Formula  Space group  Method  Electronic density of states at the Fermi level N(E_F) [per eV per atom]
Ga₄Au₃MgY₂  P4̄m2  r2SCAN  0.43
AuPdNiMn  I4̄m2  r2SCAN  0.95
IrSr₃Rb₃O₈  R3̄m  r2SCAN  0.52
Cr₃VHf₂  R3̄m  r2SCAN  0.77
CaMn4Sn6  I-42m  r2SCAN  0.46
Cr₂GeN  Cmcm  r2SCAN  0.69
InPt₂Sc₂  P4/mbm  r2SCAN  0.51
CuAmOTe  P4/nmm  r2SCAN  0.53
ordered Zr₀.₅Ti₁.₅Co  Cmcm  r2SCAN  0.84
Rh₈YP₂  C2/m  r2SCAN  0.67
AmAl₂CeO₆  Imm2  r2SCAN+U  0.27
Pu₂ThNa₃Se₆  C2/m  r2SCAN+rVV10  0.69
NbBi₆O₁₂  R3̄  r2SCAN  0.50
SnAgPd₄  C2/m  r2SCAN  0.38
Ga₃Au₄ScSr₂  P4̄m2  r2SCAN  0.45
Ti4InC2Te  P-6m2  r2SCAN  0.29
OsY₇Br₁₂  R3̄  r2SCAN+rVV10  0.20
ordered Au₃In₀.₇₅Ga₀.₂₅  P4/mmm  r2SCAN  0.32
Zr6FeRu5  Immm  r2SCAN  0.31
PtPd₃Fe₄  Pmma  r2SCAN  0.68
Cu₃AsSe₂S₂  Fmm2  r2SCAN  0.15
GaLa₂Ge  Amm2  r2SCAN  0.46
ordered Cr₂Ge₀.₅Si₀.₅C  P6̄m2  r2SCAN  0.62
Pd₉FeSb₂  P4/mmm  r2SCAN  0.43
Y4Au9Al13  P-6m2  r2SCAN  0.35
Al₂RuNi  P4/mmm  r2SCAN  0.19
Ru₃PuC  Pm3̄m  r2SCAN  0.43
IrPtMg₂O₈  Cmmm  r2SCAN  0.35
Ni₂Mg  P6₃/mmc  r2SCAN  1.05
Pd₉Fe₂Sb  P4/mmm  r2SCAN  0.56
La7Pt5In6Ge3  P-6  r2SCAN  0.47
Sn₃Sc₉N₂  P3̄m1  r2SCAN  0.64